Calculated properties

PET-MAD-S 1.6 (machine-learned potential) gives tetragonal MgTe₃ [P4̄2₁m] (biaxial ε∥ = -2%, (001) plane) an elastic strain energy of 7.978 meV/atom and an average of the two in-plane principal stresses (tension taken as positive) of -1.842 GPa. PBEsol predicts that monoclinic lithium metaborate (LiBO₂) [P2₁/c] (uniaxial strain ∥ [001]: -0.75%) has a lowest zone-center optical phonon frequency (negative if imaginary) of 101.7 cm⁻¹, a relative permittivity εr (electronic contribution, averaged over directions) of 2.667 and a mean long-wavelength refractive index of 1.633. r²SCAN+D4 predicts that tetragonal LuS₂ [P4/nmm] (remark: doubtful: it includes the strain energy of another functional's geometry) has an E_form of -1.92 eV/atom. r2SCAN predicts that a sheet of PtSeTe (+1% in-plane biaxial strain) has an electronic density of states near the Fermi level (within about 0.2 eV) of 0.264 states/eV per atom. LDA gives trigonal InGaPSb [P3m1] (biaxial ε∥ = -2.4%, (0001) plane) an elastic strain energy of 14.07 meV/atom and an average of the two in-plane principal stresses (tension taken as positive) of -3.703 GPa. MEAM (force field) gives MnFe2Ni9 [P4/mmm] (-0.5% biaxial strain in the (001) plane) a mean atomic volume of 11.2 Å3/atom. CHGNet 0.3.0 (machine-learned potential) predicts that MgFeO3 [R-3] (+3% biaxial strain in the (0001) plane) has an elastic strain energy of 10.58 meV/atom and an average of the two in-plane principal stresses (tension taken as positive) of 5.499 GPa. PBE gives triclinic Sr₅Sb₃O₁₂ [P1̄] (uniaxial strain ∥ [010]: -0.8%) a longest Sr bond length in the first coordination shell of 3.097 angstrom and an average lateral strain of 0.247 %.